Simulation summary

Q: What does DD-PBE0 on HSE06 geometries give for the H–Ta complex (H_i–Ta_Hf) in monoclinic hafnia (P21/c, monoclinic) (charge +1, spin 1/2, about C1 symmetry, nucleus: Hf with 7 O at 2.04 to 2.24 Å, 3.53 Å from the atom with the most spin) (remark: this charge is never the stable one)?
A: The integrated spin magnetization in the atom's Voronoi volume is 0.005 electrons.